## Ta₈Ag (I4/mmm, tetragonal)
HISS results
density of states within about 0.4 eV of the Fermi level: 0.658 states/eV per atom

## LaY₂Ni₉ (C2/m, monoclinic), substitutional cobalt on the nickel site (Co_Ni) (site 3 of 3), 1 in 27
DFT-r2SCAN results
remark: doubtful: the cells may be in different spin or electronic states, so their differences needn't come from the stated change
density of states within about 0.4 eV of the Fermi level: 0.804 states/eV per atom
net spin moment of the cell: 6.036 μB

## PdNi₂Sn (P4/mmm, tetragonal), substitutional indium on the tin site (In_Sn), 25% In
DFT-HSE06 results
density of states within about 0.4 eV of the Fermi level: 0.558 states/eV per atom

## Ti₂Mo₂C₃ (R-3m, rhombohedral), substitutional nitrogen on the carbon site (N_C) (next to 6 Ti), 1 in 12
HSE12s results
density of states within about 0.4 eV of the Fermi level: 0.212 states/eV per atom

## TiCu₂Ge (P4/mmm, tetragonal), neutral titanium vacancy (V_Ti), 32-atom cell
DFT-PBEsol results
density of states within about 0.4 eV of the Fermi level: 0.599 states/eV per atom

## MnFe2Si (Fm-3m), Pt substituting for Si, 1 in 8
MS0 results
density of states within about 0.4 eV of the Fermi level: 0.661 states/eV per atom
spin polarisation near the Fermi level: 58.23 %
net spin moment of the cell: 25.27 μB
largest spin moment on one atom: 2.561 μB

## TaMo₃Se₆Te₂ (P-6m2, hexagonal), substitutional indium on the molybdenum site (In_Mo) (site 1 of 2), 1 in 12
r2SCAN-L results
remark: doubtful: the cells may differ in a second way, such as a distortion that only some of them made, so their differences needn't come from the stated change
density of states within about 0.4 eV of the Fermi level: 0.422 states/eV per atom

## anticotunnite dimagnesium silicide, substitutional tin on the magnesium site (Sn_Mg) (12-fold site), 1 in 16
DFT-PBEsol results
density of states within about 0.4 eV of the Fermi level: 0.248 states/eV per atom

## Ta3FeS6 (P6322), Co substituting for Fe, 1 in 4
DFT-PBEsol results
density of states within about 0.4 eV of the Fermi level: 0.400 states/eV per atom
spin polarisation near the Fermi level: 1.41 %
largest spin moment on one atom: 0.493 μB

## Ga₃Bi (P4mm, tetragonal)
HISS results
remark: doubtful
density of states within about 0.4 eV of the Fermi level: 0.399 states/eV per atom

## NbMo₅ (C2/m, monoclinic), substitutional hafnium on the niobium site (Hf_Nb), 1 in 6
DFT-r2SCAN results
density of states within about 0.4 eV of the Fermi level: 0.550 states/eV per atom

## Ir₂Si (Pnma, orthorhombic)
DFT-HSE06 results
density of states within about 0.4 eV of the Fermi level: 0.322 states/eV per atom

## Y₄Ni₃PdSi₂ (Cm, monoclinic)
DFT-PBEsol results
density of states within about 0.4 eV of the Fermi level: 0.688 states/eV per atom
energy of mixing from Y2Ni2Si and Y2Pd2Si in the Immm structure: 3.547 meV/atom

## BaRhIrSn₂ (P4/nmm, tetragonal)
HSEsol results
density of states within about 0.4 eV of the Fermi level: 0.511 states/eV per atom

## CaCuGa₂Si (C2, monoclinic)
DFT-r2SCAN results
density of states within about 0.4 eV of the Fermi level: 0.196 states/eV per atom

## VCrB₂ (Amm2, orthorhombic)
optB86b-vdW results
density of states within about 0.4 eV of the Fermi level: 0.544 states/eV per atom

## Mg₁₄CuAl (P-6m2, hexagonal), neutral magnesium vacancy (V_Mg) (next to 2 Al and 10 Mg), 48-atom cell
DFT (LDA) results
density of states within about 0.4 eV of the Fermi level: 0.367 states/eV per atom

## Sc₆Cu₅Zn (Cmmm, orthorhombic), substitutional tungsten on the scandium site (W_Sc) (next to 7 Cu, 6 Sc and 1 Zn), 1 in 18
DFT-HSE06 results
density of states within about 0.4 eV of the Fermi level: 0.565 states/eV per atom

## MoAgCl₆ (R-3, rhombohedral)
BEEF-vdW results
density of states within about 0.4 eV of the Fermi level: 0.467 states/eV per atom
spin polarisation near the Fermi level: 88.65 %
largest spin moment on one atom: 0.931 μB

## RuAl₆ (Cmcm, orthorhombic), substitutional cobalt on the ruthenium site (Co_Ru), 1 in 4
optB88-vdW results
density of states within about 0.4 eV of the Fermi level: 0.313 states/eV per atom

## La₂Ni₂Ga (P4/mbm, tetragonal)
N12 results
density of states within about 0.4 eV of the Fermi level: 0.744 states/eV per atom

## ordered NbWS₀.₅Te₃.₅ (P3m1, trigonal), neutral native tellurium interstitial (Teᵢ), 36-atom cell
r2SCAN+rVV10 results
remark: doubtful: the cell, or its vacuum, may be too small for this result
density of states within about 0.4 eV of the Fermi level: 0.415 states/eV per atom

## Pt₅Sn₂ (P4/mmm, tetragonal), substitutional bismuth on the tin site (Bi_Sn) (12-fold site), 25% Bi
rev-vdW-DF2 results
density of states within about 0.4 eV of the Fermi level: 0.380 states/eV per atom

## YSi₃ (I4/mmm, tetragonal), substitutional molybdenum on the yttrium site (Mo_Y) (site 2 of 2), 25% Mo
DFT-r2SCAN results
density of states within about 0.4 eV of the Fermi level: 0.371 states/eV per atom

## TiGa2 (I41/amd)
OFR2 results
density of states within about 0.4 eV of the Fermi level: 0.409 states/eV per atom

## Sc₂CoSi₂ (C2/m, monoclinic), neutral scandium vacancy (V_Sc) (6-fold site), 30-atom cell
DFT (LDA) results
density of states within about 0.4 eV of the Fermi level: 0.653 states/eV per atom

## PdAu₂Ag₅ (Pbam, orthorhombic), neutral palladium-on-gold antisite (Pd_Au), 32-atom cell
DFT-HSE06 results
density of states within about 0.4 eV of the Fermi level: 0.229 states/eV per atom

## CaRuRhC₂ (I-4m2, tetragonal), substitutional palladium on the ruthenium site (Pd_Ru), 1 in 5
DFT-HSE06 results
density of states within about 0.4 eV of the Fermi level: 0.210 states/eV per atom

## BaYP₂O₈ (P-3m1, trigonal)
vdW-DF3-opt2 results
density of states within about 0.4 eV of the Fermi level: 0.765 states/eV per atom

## zinc-blende cobalt mononitride
rSCAN results
density of states within about 0.4 eV of the Fermi level: 0.716 states/eV per atom

## SrLaY2Co (P4/mmm), neutral Sr vacancy, 30-atom cell
DFT-PBEsol results
density of states within about 0.4 eV of the Fermi level: 1.187 states/eV per atom

## ScAg₃Zn₂ (P6₃/mmc, hexagonal), substitutional tungsten on the scandium site (W_Sc), 1 in 6
DFT-PBEsol results
density of states within about 0.4 eV of the Fermi level: 0.496 states/eV per atom